Si(001)-2×1 with all other surface sites capped by H, band of the bend of GeH bonded to Ge and two Si (2 modes per cell) at the reacting site after the step SnH4(g) → SnH3* + H* (at the two atoms of one dimer (bare Ge and bare Ge)), 2.4 nm² cell / rev-vdW-DF2 (remark: not checked against measurements; the product may have lower forms) / absolute IR intensity A per cell (E-field perpendicular to the surface): 0.8 km/mol
a-SiO2 (4.1 OH/nm²), band of the bend of OH bonded to Si (3 modes per cell) at the reacting site after the step O-H* + HfCl4 → O-HfCl3* + HCl, 1.5 nm² cell / rev-vdW-DF2 (remark: not checked against measurements; one small patch, and a learned potential made the glass; the product may have lower forms) / absolute IR intensity A per cell (E-field perpendicular to the surface): 31 km/mol